Calculated properties

crystal, symmetry, method, remark, ΔH_f [eV/atom]
monoclinic RuRhTe4, No. 14, DFT-HSE06, doubtful: it includes the strain energy of another functional's geometry, -0.54
orthorhombic W3S4TeSe, No. 44, rev-vdW-DF2, -, -0.70